Within DFT (LDA), In5Ga2N7 in R3m, no. 160 (remark: doubtful: it includes the strain energy of another functional's geometry) is found to have a ΔEf of -0.44 eV/atom.

InGa4PSb4 in I-4, no. 82 was studied in MS2 (remark: doubtful: it includes the strain energy of another functional's geometry), where its ΔEf equals -0.15 eV/atom.

Nb2W2TiC5 in P3m1, no. 156 was studied in OFR2, where its ΔEf equals -0.27 eV/atom.

MgLaPd2Ge2 in P-3m1, no. 164 was studied in DFT-PBEsol, where its ΔEf equals -0.81 eV/atom.

Within DFT-HSE06, P4SeTe5 in C2/m, no. 12 is found to have a ΔEf of 0.24 eV/atom.

Ba2CoGa in R3m, no. 160 was studied in BEEF-vdW, where its ΔEf equals -0.10 eV/atom.

Within DFT-PBEsol, Cs2LiGaF6 in Fm-3m, no. 225 is found to have a ΔEf of -2.81 eV/atom.

La6MoS12 in R-3 was studied in BLYP (remark: doubtful: it includes the strain energy of another functional's geometry), where its ΔEf equals -1.81 eV/atom.

Ca2ZnO3 in C2/m, no. 12 was studied in DFT-HSE06, where its ΔEf equals -2.41 eV/atom.

Within DFT-PBEsol, NbNi2Ag in P4/mmm, no. 123 is found to have a ΔEf of 0.00 eV/atom.

Within DFT-r2SCAN, NaBC in P6_3/mmc, no. 194 is found to have a ΔEf of -0.15 eV/atom.

Within MS2, CuHfP2 in P4/nmm is found to have a ΔEf of -0.68 eV/atom.

TiTaAlN in P-6m2, no. 187 was studied in MS-B86bl, where its ΔEf equals -0.88 eV/atom.

Within PET-MAD-S 1.6 (machine-learned potential), AgTl2GaF6 in P-3m1, no. 164 is found to have a ΔEf of -2.20 eV/atom.

Within TM, Ca2AgSi in Fm-3m, no. 225 is found to have a ΔEf of -0.33 eV/atom.

Within PET-MAD-S 1.6 (machine-learned potential), SrInAlTeSe3 in Aem2, no. 39 is found to have a ΔEf of -1.24 eV/atom.